Within r2SCAN, HfSnS2 [#166] is found to have a ρλ figure of merit for basal-plane transport of 11.31 10⁻¹⁶ Ω m² and a ρλ product along [001] of 25.25 10⁻¹⁶ Ω m². Within r²SCAN+rVV10, Nb2RuN [#187] is found to have a ρλ figure of merit for basal-plane transport of 6.292 10⁻¹⁶ Ω m² and a ρλ product along [001] of 15.12 10⁻¹⁶ Ω m². L11 PtCu [#166] was studied in r²SCAN+SOC, where its ρλ figure of merit for basal-plane transport equals 7.145 10⁻¹⁶ Ω m² and its ρλ product along [001] equals 17.33 10⁻¹⁶ Ω m². Within PBEsol, SrMgZn [#129] is found to have a ρλ figure of merit for basal-plane transport of 10.36 10⁻¹⁶ Ω m², a ρλ product along [001] of 48.01 10⁻¹⁶ Ω m², a Poisson's ratio (Voigt–Reuss–Hill average) of 0.279, a polycrystalline longitudinal sound velocity of 3.803 km/s, a transverse elastic wave velocity in the polycrystal of 2.106 km/s and a Debye temperature (elastic) of 232.2 K.